Calculated properties

With GW (G0W0 from r²SCAN), we obtain for KYSe$_2$ (space group R-3m) a computed smallest direct gap of 4.277 eV. Calculations on selenium monosulfide (space group P1) (+3% equibiaxial strain in (001)) with rev-vdW-DF2 (remark: doubtful: it relaxed to a cell whose proportions differ from the given one's by over 8%) yield a computed smallest direct gap of 1.483 eV. With rVV10, we obtain for C$_{50}$H$_{48}$N$_6$S$_2$ (space group P-1) a computed smallest direct gap of 0.963 eV. Calculations on Sr$_2$In$_3$GaO$_8$ (space group R-3m) with r2SCAN meta-GGA yield a computed smallest direct gap of 2.340 eV.